Calculated properties

An O atom (bonded to 3 In and 1 Zn; 2.68 Å from the defect) at interstitial H (charge -1; as H on metal; nearest metals In at 1.8 Å, Zn at 2.2 Å, Zn at 2.5 Å, Zn at 3.2 Å and In at 3.3 Å) in amorphous In-Ga-Zn-O (In:Ga:Zn = 5:1:6) was studied in r²SCAN (remark: such values missed their lab check; a learned potential made the glass; usually not the lowest form at this charge), where its ¹⁷O NMR quadrupolar coupling parameter C_Q equals 2.23 MHz and its electric field gradient asymmetry parameter equals 0.50.
Within GGA-PBEsol, Ga-doped wurtzite Al0.83Sc0.17N with Ga on 50% of cation sites (stress-free, one quasi-random Ga24Al16Sc8N48 cell) (remark: the same calculation in r2SCAN+rVV10 missed its lab check) is found to have a k_t² of 6.2 %.
A free-standing 0.38 nm thick (110) film of NiSi2 (space group Fm-3m, No. 225) (2 atomic layers) was studied in PBEsol on rescaled r2SCAN geometries (remark: this method missed its lab check on elements' work functions), where its work function Φ equals 4.54 eV.
Within r2SCAN on r2SCAN+rVV10 geometries, an S atom (in F3S, which has no bond to the surface; bonded to 3 F) of reacted SF6 (split into F3S (with no bond to the surface) and 3 × F (on Ru)) on Ru(0001) slab with an ordered (2×2) overlayer of O adatoms in threefold hcp positions (¼ monolayer) (coverage 0.99 per nm²) (remark: other products may be lower; a charge-transfer final state, so the main line may lie higher) is found to have a Bader charge of S with the core hole (hole charge included) of 2.00 e and an adsorbate Bader electron gain in the core-hole state (overstates charge transfer) of 0.88.
A Ga atom (neighbours O at 1.79, 1.83 and 1.86 Å; nearest metal Zn at 2.69 Å; 1.68 Å from the defect) with the most spin in its sphere at an O vacancy (charge +1; the missing O was bonded to 2 Ga and 1 Zn; nearest metals Ga at 1.7 Å, Ga at 1.9 Å, Zn at 2.6 Å, Zn at 2.8 Å and Ga at 3.3 Å) in amorphous Ga-Zn oxide (Ga:Zn = 1:1) was studied in HSE06 on r2SCAN geometries (remark: not checked against measurements; a learned potential made the glass; it may ionize in a larger cell; this method's Ga and In couplings were 30 to 70% too small in two measured radicals; the isotropic part lacks core polarization; this form is never the stable one in HSE06), where its ⁶⁹Ga isotropic hyperfine coupling constant equals 1468 MHz, its ⁶⁹Ga principal hyperfine coupling (smallest in magnitude) equals 1407 MHz, its gallium-69 principal hyperfine parameter A of intermediate magnitude equals 1410 MHz and its principal ⁶⁹Ga HFCC (largest in magnitude) equals 1588 MHz.
Within binary-encounter-Bethe (BEB) theory on Hartree-Fock orbitals with an ωB97M-V threshold, gaseous NsBu2 (name: di-sec-butylaminyl radical) is found to have a peak electron-impact total ionization cross section (TICS) of 22.6 Å².
The reaction Y* + 3 F* → Y vacancy + YF3(g) at a top Y atom (originally bonded to 8 F) on YF3(010) (1.66 nm² cell) was studied in r2SCAN+rVV10 (remark: not checked against measurements), where its etch product desorption energy equals 6.57 eV.
P at the Si position paired with B at the Si position in alpha-quartz SiO2 (space group P3221, No. 154) (charge 0, C1 symmetry, local vibrational mode: the 2nd highest of 6) was studied in r²SCAN, where its fractional contribution of the defect's boron atom to the kinetic energy of the mode equals 0.44, its fraction of the mode's kinetic energy on an O atom 1.37 Å from the defect's B (larger fraction of 2 such atoms) equals 0.14, its modal KE fraction (O neighbour, 1.38 Å from defect B) equals 0.11, its proportion of the vibrational mode's kinetic energy carried by an O neighbour 1.37 Å away from the B of the defect (lesser share of 2 such neighbours) equals 0.09, its modal KE fraction (O neighbour, 1.46 Å from defect P) equals 0.04 and its fractional contribution of the defect's phosphorus atom to the kinetic energy of the mode equals 0.03.
An O atom (bonded to 1 In, 1 Ga and 1 Zn at 1.83 to 2.16 Å) in amorphous In-Ga-Zn oxide (In:Ga:Zn = 1:2:1) (defect-free, quenched sample 2) was studied in r²SCAN (remark: such values missed their lab check; a learned potential made the glass), where its ¹⁷O NMR quadrupolar coupling parameter C_Q equals 4.47 MHz and its electric field gradient asymmetry parameter equals 0.84.
The reaction CH4(g) + H* → CH3* + H2(g) (exchange with a surface group; the two bonds swap partners) at a surface Si atom at a step's edge on H-covered 4H-SiC(000-1) with bilayer steps (2.62 nm² cell) was studied in transition-state theory on r2SCAN+rVV10 (remark: not checked against measurements), where its log10 of the reaction rate per free site in s⁻¹ from the gas at 1 Torr and 1100 °C equals -8.6, its log10 of the reaction rate per free site in s⁻¹ from the gas at 1 Torr and 1350 °C equals -6.6 and its log10 of the reaction rate per free site in s⁻¹ from the gas at 1 Torr and 1600 °C equals -5.1.
An O atom (bonded to 2 In and 1 Ga; 2.72 Å from the defect) at interstitial H (charge -1; as a hydroxyl; nearest metals Ga at 2.4 Å, Ga at 2.5 Å, Zn at 2.5 Å, Zn at 3.2 Å and In at 3.4 Å) in low-density non-crystalline InGaZnO4 (mass density 4.75 g/cm³) was studied in r²SCAN (remark: not checked against measurements; a learned potential made the glass; metals trap two of the electrons, and in HSE06 such forms are almost never as stable as charge +1; includes a lasting rearrangement of the glass; without the cell's charged background, about 0.2 eV higher per unit of positive charge; with the core hole its sign may differ), where its initial-state contribution to the O 1s binding energy shift from the average over O atoms in the defect-free film equals -0.08 eV and its initial-state O 1s core-level shift (CLS) from the same atom's binding energy in the pristine structure equals 0.12 eV.
θ-CuAl2 (101)[010] STGB containing Mg substituted for Al (1.08 solute atoms per nm²) was studied in r²SCAN (remark: not checked against measurements; a lower structure of the clean boundary exists), where its lowest segregation energy relative to the same kind of site in bulk CuAl2 (negative if bound) equals -0.29 eV.
One impact of a neutral 5 eV Ar atom on graphite(0001) (incident at 45° from the normal, on a line that passes 1.47 Å from C at the top and 0.92 Å from C at the top, slab at 0 K, depths below the host's highest atom, negative above it) was studied in r2SCAN molecular dynamics (remark: the total energy wasn't well conserved; one trajectory, not a mean), where its slab kinetic energy at 1.3 fs equals 0.00 eV, its slab kinetic energy at 15.6 fs equals 0.01 eV, its slab kinetic energy at 28.6 fs equals 0.04 eV, its slab kinetic energy at 44.2 fs equals 0.33 eV, its slab kinetic energy at 49.4 fs equals 0.59 eV and its slab kinetic energy at 62.4 fs equals 1.00 eV.
an anatase cell of 8 TiO2 units in which erbium replaces 1 of the titanium atoms and fluorine replaces 1 of the oxygen atoms (lowest arrangement found, stress-free, space group Cmm2, the ideal anatase cell's axes a ≤ b) was studied in PBEsol on r2SCAN+rVV10 geometries (remark: not checked against measurements), where its average BEC of O along a equals -2.85 e, its average Born effective charge of O along the b axis equals -3.25 e, its average Born effective charge of O along the c axis equals -2.81 e, its average BEC of F along a equals -3.52 e, its average Born effective charge of F along the b axis equals -0.87 e and its average Born effective charge of F along the c axis equals -0.91 e.
The reaction H* + H* → H2(g) (recombinative desorption) at two neighbouring rebonded atoms at a step's foot (Si-H and Ge-H) on H-passivated Si(001)-(2×1) with rebonded SB step edges (4.73 nm² cell) was studied in rev-vdW-DF2//r2SCAN+rVV10 (remark: not checked against measurements), where its ΔE to the non-interacting products (reaction energy) equals 1.87 eV, its ΔE(ads. products), pre-desorption reaction energy equals 1.79 eV and its desorption energy of the gas-phase product equals 0.08 eV.
Within r2SCAN+rVV10, a pseudomorphic Al overlayer on clean TiC(100) is found to have a biaxial coherency strain relative to the film's own unstrained face-centered cubic (100) plane (positive in tension) of 8.3 % and a pseudomorphic biaxial strain against a bcc (100) layer at unchanged atomic volume (positive if stretched) of -3.5 %.
a polar Pca2_1 Hf0.5Zr0.5O2(001) slab between the (110) faces of two tungsten electrodes shorted together (8 cation planes thick, ordered alloy, bcc W strained to fit the film, abrupt single-domain model, polarization counted from cubic fluorite, with 1/2 F added for each outermost cation at its top interface) was studied in PBEsol with a finer k-mesh on r2SCAN+rVV10 geometries (remark: not checked against measurements), where its energy difference between the two polarisation directions (upward minus downward) equals -0.17 J m-2.
the gas-phase reaction Zn(NCO)2 → Zn(NCO) + NCO was studied in a collision-limit estimate on ωB97M(2)//PBE0-D3(BJ) (remark: not checked against measurements), where its upper-bound log10 k(p→∞) at 200 °C, with k in s⁻¹ equals -29.1, its upper-bound log10 k(p→∞) at 300 °C, with k in s⁻¹ equals -20.8 and its upper-bound log10 k(p→∞) at 400 °C, with k in s⁻¹ equals -14.9.
the intermediate in the aqueous cleavage of the Si-O bond of Si(CH(CH3)2)(OH)2-OSiH3 (a cluster model of a low-k film or a silane's monolayer) by OH⁻ (3 further explicit waters, etchant at 1 mol/L, associative path; at this point: adduct) was studied in B3LYP-D4/C-PCM, where its Si–O(leaving group) distance equals 1.866 Å.
Within r2SCAN-D4//ωB97X-D3(BJ), the gas-phase reaction SiCl(CH3)3 + Si(NH2)(OSiH3)3 → Si(CH3)3(NH2) + SiCl(OSiH3)3 (second reactant: a molecular model of an amino group on oxide; surface modeled: silicon oxynitride) (remark: not checked against measurements) is found to have a relative enthalpy ΔH of the singlet TS in step 2 of 2 at 298 K (separated reactants as zero) of 37.9 kJ mol⁻¹.
A surface Rh atom (bonded to 9 Rh, and to O and C of the adsorbate; level with the adsorbate-free surface's top heavy atom) beside reacted W(CO)6 (split into C4O4W (on Rh) and 2 × CO (on Rh)) on clean Rh(111) (coverage 1.01 per nm²) was studied in r2SCAN+rVV10 (remark: other products may be lower), where its minimum Rh–Rh bond length equals 2.63 Å, its length of the longest rhodium–rhodium bond equals 2.73 Å, its surface–adsorbate Rh–O bond length equals 2.18 Å and its surface–adsorbate Rh–C bond length equals 2.39 Å.
Within RPBE//rev-vdW-DF2, MoO2I2* + Al* → MoO2I* + AlI* on Mo(321) (5.4 Al/nm² precoverage) (1.11 nm² cell) is found to have a coverage-induced shift of the transition-state energy from its clean-surface value, both relative to the gas phase of 1.74 eV.
Slip by 1/2[1-10] on (111) in AlSb (space group F-43m, No. 216) (in the shuffle set, with 2×10²⁰ free electrons per cm³) was studied in PBEsol on r2SCAN geometries (remark: not checked against measurements), where its γus (normal and lateral relaxation) equals 677 mJ/m².
An oxygen divacancy in HfZrO4 (space group Pc, No. 7) (an ordered alloy, in its lowest form at each charge) was studied in r²SCAN (remark: its two charges lie on unlike sites or axes; not checked against measurements), where its (0/2−) charge transition level above the VBM equals 4.13 eV, its pressure dependence of the (0/-2) level above EV, d(ET − EV)/dP equals 13 meV/GPa and its pressure coefficient of EC − ε(0/-2) equals 0 meV/GPa.